## HgMg₆O₇ in Immm
r²SCAN results
volume per atom: 10 Å^3/atom